## BeCd2HgS4 [Pmm2]
DFT (PBEsol) results
isotropic shear modulus μ (Hill approximation): 22.49 GPa
VRH Young's modulus: 60.56 GPa

## SrAl2ZrO6 [I-42m]
MACE-MPA-0 (machine-learned potential) results
remark: without LO-TO splitting
top zone-centre optical mode: 731 cm^-1

## Ge5SiN8 [R-3m]
mBJ results
electron effective mass m*: 0.41 m0

## GeZrO₄ [Cmmm, #65]
DFT-LDA results
min. optical phonon freq. at Γ (imag. as negative): 120.2 cm^-1

## indium gallium phosphide (InGa₃P₄) [R3m, #160]
GW (G₀W₀@PBE) results
calculated VBM–CBM gap: 1.68 eV

## PbSi6C7 [R3m]
r²SCAN+rVV10 results
average volume per atom: 11.3 A^3/atom

## Zn2CdGa2GeO8 [Cm], -0.5% uniaxial strain along [010]
PET-MAD-S 1.6 (machine-learned potential) results
strain energy: 0.159 meV/atom
uniaxial stress (tension positive): -0.872 GPa

## strontium magnesium iridium oxide (Sr₂MgIrO₆) [Fm3̄m, #225], (001) biaxial strain, ε = -3.6%
PET-OMat-S (machine-learned potential) results
remark: not the ground state
strain energy: 29.47 meV/atom
average in-plane stress (tensile positive): -11.13 GPa